First-principles data

[HSE06 hybrid DFT] disilver sulfide (space group Ama2): calculated energy gap = 1.44 eV [experiment: Ag2S (P21/c): band gap = 0.9 eV (300 K)]
[HSE06 hybrid DFT] C₃₀H₂₆F₈S₂ (space group P-1): calculated energy gap = 2.81 eV
[HSE06 hybrid DFT] zinc nickel gold oxide (ZnNiAu₂O₆) (space group C2/c): calculated energy gap = 0.00 eV
[HSE06 hybrid DFT] V₄O₃F₉ (space group P1): calculated energy gap = 2.29 eV
[HSE06 hybrid DFT] C₁₅H₁₁ClO₄ (space group P2₁): calculated energy gap = 3.74 eV
[HSE06 hybrid DFT] La6Sn2TeSe3 (space group C2/m): calculated energy gap = 0.00 eV
[r2SCAN meta-GGA] intermetallic Sr₂Cu₂Ga (space group C2/c): calculated energy gap = 0.00 eV
[r2SCAN meta-GGA] Au5Zn2Al3 (space group P-1): calculated energy gap = 0.00 eV
[HSE06 hybrid DFT] gadolinium silver selenide (GdAgSe₂) (space group I4₁md): calculated energy gap = 1.45 eV
[HSE06 hybrid DFT] Na3Ho2ScSe6 (space group C2/m) (remark: 4f levels left out): calculated energy gap = 2.46 eV
[HSE06 hybrid DFT] barium scandium oxide (Ba₅Sc₆O₁₄) (space group Cmc2₁): calculated energy gap = 5.06 eV
[HSE06 hybrid DFT] thallium uranium plutonium sulfide (Tl₂UPuS₄) (space group P2/m): calculated energy gap = 0.76 eV